Calculated properties

Calculations on one impact of a neutral 25 eV He atom on clean (100) surface of tungsten (incidence along the surface normal, impact parameter 0.81 Å with respect to first-layer W and 1.67 Å with respect to W at 1.5 Å depth, surface temperature 0 K, depth counted downward from the top host atom) with r²SCAN molecular dynamics (remark: one trajectory, not a mean) yield a kinetic energy of the slab (at 12.5 fs) of 0.60 eV, a kinetic energy of the slab (at 14.6 fs) of 0.62 eV, a kinetic energy of the slab (at 22.4 fs) of 1.79 eV, a kinetic energy of the slab (at 27.5 fs) of 3.25 eV, a kinetic energy of the slab (at 30.2 fs) of 4.72 eV and a kinetic energy of the slab (at 41.2 fs) of 6.67 eV.
With r²SCAN molecular dynamics, we obtain for one impact of a neutral 6.8 eV Xe atom on bare Pt(111) (incident at 30° from the normal, on a line that passes 0.83 Å from Pt at the top and 1.94 Å from Pt at the top, slab at 0 K, depths below the host's highest atom, negative above it) (remark: one trajectory, not a mean) a kinetic energy of the slab (at 348.4 fs) of 2.17 eV and a kinetic energy of the slab (at 390.4 fs) of 1.98 eV.